First-principles data

orthorhombic AlCo3Mn2 [Cmmm, No. 65] by optB88-vdW → D(E) averaged from about 0.2 eV below to about 0.2 eV above EF 0.425 states/eV per atom, DOS spin polarization near EF 90.42 %, largest single-site spin moment (m_max) 2.694 μ_B
Al2CoHf, slab cut parallel to the (001) plane, about 13 Å thick (on the ordered crystal's own axes) by HISS → D(E) averaged from about 0.2 eV below to about 0.2 eV above EF 0.193 states/eV per atom
tetragonal MnRu3V2 [P4/mmm, No. 123], (101) slab, 5.7 Å film by DFT (PBEsol) (remark: not the ground state; doubtful) → D(E) averaged from about 0.2 eV below to about 0.2 eV above EF 1.000 states/eV per atom, DOS spin polarization near EF -16.35 %, largest single-site spin moment (m_max) 3.234 μ_B
tetragonal GeTh2 [I4/mcm, No. 140], (101) slab, 9.3 Å film by HSE06 hybrid DFT → D(E) averaged from about 0.2 eV below to about 0.2 eV above EF 0.778 states/eV per atom
rhombohedral Ba2Ni2Rh [R-3m, No. 166] by PBEsol+SOC → D(E) averaged from about 0.2 eV below to about 0.2 eV above EF 0.824 states/eV per atom
NO2Zr5, slab cut parallel to the (110) plane, about 10 Å thick (on the ordered crystal's own axes), with C for the outermost O by DFT (PBEsol) → D(E) averaged from about 0.2 eV below to about 0.2 eV above EF 0.614 states/eV per atom
cubic SrTl3 [Pm-3m, No. 221], (111) slab, 14.1 Å film by HSE06 hybrid DFT → D(E) averaged from about 0.2 eV below to about 0.2 eV above EF 0.487 states/eV per atom
orthorhombic Al3NiY [Pnma, No. 62], (001) slab, 10.6 Å film by DFT (PBEsol) → D(E) averaged from about 0.2 eV below to about 0.2 eV above EF 0.482 states/eV per atom
trigonal AlCu6Y2 [P-3m1, No. 164], (10-10) slab, 13.9 Å film by HSE06 hybrid DFT (remark: doubtful) → D(E) averaged from about 0.2 eV below to about 0.2 eV above EF 0.452 states/eV per atom
Sr2Ir2Si [C2/c], (100) surface, 9.6 Å film by v2-sregTM → D(E) averaged from about 0.2 eV below to about 0.2 eV above EF 0.725 states/eV per atom
HfRhPdSn [F-43m], (110) surface, 6.9 Å film by DFT-LDA → D(E) averaged from about 0.2 eV below to about 0.2 eV above EF 0.592 states/eV per atom
rhombohedral CoIrNiRh [R3m, No. 160] by DFT-LDA → D(E) averaged from about 0.2 eV below to about 0.2 eV above EF 1.418 states/eV per atom, mean magnitude of the group velocity on the Fermi surface 2.851 10⁵ m/s, DOS spin polarization near EF -28.70 %, largest single-site spin moment (m_max) 1.521 μ_B
cubic Co3V [Pm-3m, No. 221], (311) slab, 6.3 Å film by r2SCAN meta-GGA (remark: doubtful) → D(E) averaged from about 0.2 eV below to about 0.2 eV above EF 0.816 states/eV per atom, DOS spin polarization near EF -66.38 %, largest single-site spin moment (m_max) 2.033 μ_B
tetragonal CoNiRu [I4mm, No. 107] by HSE03 → D(E) averaged from about 0.2 eV below to about 0.2 eV above EF 0.453 states/eV per atom, DOS spin polarization near EF -19.41 %, largest single-site spin moment (m_max) 2.141 μ_B
tetragonal Ta3VW2 [P4/mmm, No. 123], (110) slab, 9.0 Å film by DFT (PBEsol) → D(E) averaged from about 0.2 eV below to about 0.2 eV above EF 1.066 states/eV per atom
orthorhombic Ce2HLiO3 [Immm, No. 71], (100) slab, 3.4 Å film by PBEsol+SOC → D(E) averaged from about 0.2 eV below to about 0.2 eV above EF 1.668 states/eV per atom, largest single-site spin moment (m_max) 0.822 μ_B, maximum absolute site-resolved orbital moment m_orb 0.626 μ_B